DFT (r2SCAN) run on Al₃NiHf₂ in #166 finished: ρ_0λ along c = 10.92 10⁻¹⁶ Ω m²
DFT-PBEsol run on Ni₃Al₂As in #166 finished: ρ_0λ along c = 10.07 10⁻¹⁶ Ω m², Poisson's ratio from the Hill-averaged bulk and shear moduli = 0.334, longitudinal sound speed in the polycrystalline material = 6.048 km s⁻¹, transverse wave speed c_T in a polycrystalline solid = 3.022 km s⁻¹, θ_D from the mean sound velocity = 434.7 K
DFT (r2SCAN) run on SnAg₃Ca₂ in #166 finished: ρ_0λ along c = 11.79 10⁻¹⁶ Ω m²
DFT (r2SCAN) run on Al₂Pd₂MgCa in #164 finished: ρ_0λ along c = 18.15 10⁻¹⁶ Ω m²